First-principles data

Hf5 Mn4 Ru1 (P4/mmm, #123) was studied in SevenNet-0 (machine-learned potential), where its shear modulus (Hill average) equals 13.78 GPa, its Young's modulus (Hill average) equals 40.25 GPa, its elastic constant C11 equals 230.8 GPa, its elastic constant C12 equals 143.1 GPa, its elastic constant C13 equals 138.8 GPa and its elastic constant C33 equals 232.1 GPa.

Within PBEsol, Fe2 O12 Se3 (P2$_{1}$/c, #14) (remark: not the ground state) is found to have a largest spin moment on one atom of 3.885 μB.

Within PBEsol, B1 Ni2 Pd1 (Cmcm, #63) ((001) in-plane biaxial strain of -1%) is found to have a volume of 10.1 Å³/atom.

HfZrIr2Co2In2 (P-4m2) (-2.4% biaxial strain in the (001) plane) was studied in PBEsol, where its mean in-plane stress, positive in tension equals -2.395 GPa.

Within r2SCAN+D3(BJ), C$_{10}$H$_{10}$Cl$_{2}$HgN$_{6}$O$_{2}$ (P$\bar{1}$, #2) (pressure: 1.5 GPa) is found to have a longest distance from H to its first shell of neighbours of 1.083 Å and a change in volume of -7.852 %.

C$_{14}$H$_{4}$S$_{12}$ (P$\bar{1}$, #2) was studied in HSE06+D3(BJ), where its calculated smallest direct gap equals 2.024 eV.

C1 Ge10 Si1 Sn4 (P1, #1) was studied in LDA (remark: doubtful: it includes the strain energy of another functional's geometry), where its formation energy equals 0.18 eV/atom.

C2H6Zn (P21/c) was studied in rVV10 (remark: doubtful), where its hole mass (harmonic mean over directions) equals 2.075 m_e.